DFT results

fluorinated tetragonal (rutile) SnO2(110) with surface densities of 4.7 nm⁻² terminal F and 4.7 nm⁻² bridging F, etch step *SnF2 + HCl(g) → *SnF2-Cl + H (on 1 O) (HCl splitting its H-Cl bond), initial-state d(Sn–O) = 2.02, 2.02, 2.03, 2.03 Å, d(Sn–F) = 2.08, 2.08 Å, 1.29 nm² surface cell by r²SCAN+rVV10 (remark: may be too low, as electrons may enter the slab's coarsely sampled conduction band; sensitive to the slab's thickness) -> zero-point correction to the activation barrier (from the adsorbed state) -0.01 eV, zero-point correction to the adsorption energy before reaction 0.03 eV
Ni2Al3 (P-3m1, trigonal), vacancy-assisted Sb migration, Sb_Ni + V_Ni start, lowest-energy pair with Sb on the Al site, rich limits from the elemental phases or spontaneous vacancy formation, competing phases ignored by r2SCAN meta-GGA (remark: this method missed its lab check; may not be converged with the cell's size; an upper bound; diffusion in real samples may be far faster) -> activation energy of diffusion with equilibrium vacancies (Ni-rich) 3.42 eV, activation energy of diffusion with equilibrium vacancies (Al-rich) 1.82 eV
tantalum hemicarbide (P-3m1, trigonal), vacancy-assisted Fe migration, substitutional on the Ta site, paired with V_Ta by optB86b-vdW on r²SCAN geometries -> magnetic moment of Fe (in the lowest state) 1.94 μB
amorphous HfO2 surface with OH at an areal density of 6.7 nm⁻², C atom (bonded to 3 H and Al; one of 2 alike) of intact adsorbed AlHMe2, at a coverage of 0.84/nm² by PBEsol ΔSCF on r²SCAN+rVV10 geometries (remark: its lab check passed, but had no case like this; one small patch, and a learned potential made the glass) -> core-level C 1s binding energy (from the vacuum level of the adsorbate-free surface, calibrated to one measured line) 287.79 eV
bare anatase TiO2(101), surface Ti atom (bonded to 5 O, and to N of the adsorbate; 0.3 Å below the adsorbate-free surface's top heavy atom) beside the adsorbed product of the step Ta(NMe2)5 → Ta(NMe2)4* + NMe2*, coverage 0.86 per nm² by PBEsol ΔSCF on r²SCAN+rVV10 geometries (remark: its lab check passed, but had no case like this; the product may have lower forms; less sure, as electrons probably drifted into a level that the hole pulls down; less sure for a transition metal in a compound) -> core-level Ti 2p3/2 binding-energy shift (relative to the substrate's own line) -0.59 eV
a-SiO2 (1 OH per 6 Si, Si36O75H6 supercell), reaction Si-OH + CH3OH → Si-OCH3 + H2O of one molecule with one Si-OH bond, at one 1.61 Å bond picked for a low transition state, with the attacked Si bonded to 4 O, and the leaving O to 1 H and 1 Si at an angle of 121° to the bond, in the product by r²SCAN+rVV10 (remark: the glass is a bond-switching model) -> distance from the attacked Si to the molecule's O 1.59 Å
FE PbZr0.5Ti0.5O3 (tetragonal, P4mm, (001) orientation) contacted on both sides by TiC(001) electrodes shorted together, 17 cation planes thick, ending in (Zr,Ti)O2, ordered alloy, rock-salt TiC strained to fit the film, abrupt single-domain model, at the interface that the polarization points toward by r²SCAN+rVV10 (remark: not checked against measurements; the electrode is strained by up to 7.7%) -> areal density of contacts from the film's Ti to the electrode's C 3.1 per nm², shortest length of contacts from the film's Ti to the electrode's C 1.99 Å, mean length of contacts from the film's Ti to the electrode's C 1.99 Å, areal density of contacts from the film's Zr to the electrode's C 3.1 per nm², shortest length of contacts from the film's Zr to the electrode's C 2.19 Å, mean length of contacts from the film's Zr to the electrode's C 2.19 Å
individual molybdenum atom adsorbed on Cu(111) with 1/4 ML of molybdenum embedded in the first atomic layer by transition-state theory on RPBE with PBEsol's prefactor (remark: not checked against measurements; functionals disagree on its spin; the added element's arrangement is assumed; the prefactor is assumed, and may be tenfold off) -> rate per path of exchange with a surface atom (25 °C) 51 s⁻¹, rate per path of exchange with a surface atom (100 °C) 8200 s⁻¹, rate per path of exchange with a surface atom (250 °C) 2.7e+06 s⁻¹, rate per path of exchange with a surface atom (400 °C) 6.7e+07 s⁻¹
4H-silicon carbide, complex of a Si-on-C antisite defect and an O-on-C substitution (Si_C–O_C), 4H, +2 charge state, two C sites coordinated by 4 Si (1.88–1.90 Å) and by 4 Si (1.89 Å) respectively by r2SCAN meta-GGA (remark: such values missed their lab check; the frozen core may make Si's shifts 10 to 20% too large) -> initial-state Si 2p binding-energy shift from the perfect crystal (one atom 1.2 Å from the defect's centre) 1.16 eV, initial-state Si 2p binding-energy shift from the perfect crystal (one atom 1.6 Å from the defect's centre) -1.92 eV, initial-state Si 2p binding-energy shift from the perfect crystal (one atom 2.3 Å from the defect's centre) 1.90 eV, initial-state Si 2p binding-energy shift from the perfect crystal (mean over 2 atoms 2.8 Å from the defect's centre) 0.17 eV, initial-state Si 2p binding-energy shift from the perfect crystal (mean over 2 atoms 3.0 Å from the defect's centre) 1.69 eV, initial-state Si 2p binding-energy shift from the perfect crystal (one atom 3.6 Å from the defect's centre) 0.18 eV
SiO2 on Si0.75Ge0.25(110) strained to Si, Si atom (bonded to 1 H at 1.60 Å, 1 O at 1.63 Å and 2 Si at 2.33 to 2.34 Å; bonded to the added H; 0.4 Å into the Si0.75Ge0.25 from the interface) at interstitial H (charge +1; 1.4 Å into the Si0.75Ge0.25 from the interface) in a stack by HSE06 ΔSCF (remark: atoms' shifts narrowly missed their lab check; one small model of the interface; the frozen core made Si's shifts 12% too large in test molecules) -> core-level Si 2p binding-energy shift (relative to the mean line inside the Si0.75Ge0.25 without the defect) 1.79 eV
amorphous In-Ga-Zn oxide (In:Ga:Zn = 3:1:1), O atom (bonded to 4 In; 3.36 Å from the defect) at interstitial H (charge -1; as H on metal; nearest metals In at 1.8 Å, In at 1.9 Å, In at 3.1 Å, In at 3.3 Å and Ga at 3.4 Å) by r2SCAN meta-GGA (remark: not checked against measurements; a learned potential made the glass; usually not the lowest form at this charge; without the cell's charged background, about 0.2 eV higher per unit of positive charge; with the core hole its sign may differ) -> initial-state O 1s binding-energy shift (relative to its element's mean in the defect-free film) 0.12 eV, initial-state O 1s binding-energy shift (relative to the same atom without the defect) 0.00 eV
wurtzite aluminum nitride (P63mc, hexagonal), Ag-on-Al substitution (Ag_Al), 0 charge state, S = 1, near-C1 symmetry by PBEsol on HSE06 geometries -> net spin on all the Ag atoms 0.47 electrons, net spin on all the Al atoms 0.07 electrons, net spin on all the N atoms 1.46 electrons
adsorbate-free Rh(111), band of the rock of CH3 bonded to In (the highest in wavenumber of 3 such; one mode per cell) at the reacting site after the step InMe3 → InMe2* + Me*, cell covering 1.0 square nanometres by DFT (PBEsol) (remark: such values missed their lab check in r2SCAN+rVV10; the product may have lower forms) -> harmonic wavenumber 691 cm-1
fluorine-terminated m-HfO2(-111) with a F surface density of 18.3 nm⁻², reaction Hf* + 4 F* + 3 CH3OH(g) → Hf vacancy + HfF(OCH3)3(g) + 3 HF(g) at a top Hf atom (originally bonded to 6 F; already out on the surface, 6.3 Å from its lattice site), after surface restructuring, in a cell of 1.31 nm² by r²SCAN+rVV10 (remark: this method missed its lab check on which materials etch; the surface has many rebuilt forms, and lower ones may exist; the surface is metastable, as it has a lower form) -> overall reaction energy per atom removed 3.91 eV
reaction [Sn(NH3)(H2O)4]²⁺ ⇌ [Sn(NH3)(OH)(H2O)2]⁺ + H2O + H⁺ in aqueous solution by PBE0-D3(BJ)/SMD//B3LYP-D4 with 12 explicit outer waters (remark: the same calculation in ωB97M-V/SMD missed its lab check; the method's mean absolute error on like measurements is 2.2 log units) -> pKa at 25 °C 0.4
sphalerite (zinc sulphide), S-on-Zn antisite defect (S_Zn), ground-state configuration in each charge state by HSE06 hybrid DFT (remark: not checked against measurements) -> transition level above the valence band top at a hydrostatic volume change of -1.5% (+1/0) 0.696 eV, transition level above the valence band top at a hydrostatic volume change of +1.5% (+1/0) 0.780 eV, transition level above the valence band top at -2% biaxial strain in the (001) plane in the most favourable orientation (+1/0) 0.619 eV, transition level above the valence band top at +2% biaxial strain in the (001) plane in the most favourable orientation (+1/0) 0.675 eV, transition level above the valence band top at -1% strain under uniaxial stress along [110] in the most favourable orientation (+1/0) 0.677 eV, transition level above the valence band top at +1% strain under uniaxial stress along [110] in the most favourable orientation (+1/0) 0.726 eV